Calculated properties

Crystal & Case & Functional & Mean bond length from Cr to F [Å] & Mean bond length from Cr to hydroxide [Å] & Mean bond length from Cr to water [Å] & Number of hydrogen bonds donated to the outer waters & Number of hydrogen bonds accepted from the outer waters \\
\hline
aqueous [CrF3(OH)(H2O)2]⁻ ion & octahedral coordination, spin quartet & B3LYP-D4/C-PCM with 12 explicit outer waters & 1.924 & 1.939 & 2.064 & 5 & 8 \\
aqueous [CrF2(OH)3(H2O)]²⁻ & octahedral, quartet & B3LYP-D4/C-PCM with 12 explicit outer waters & 1.966 & 1.966 & 2.120 & 5 & 10 \\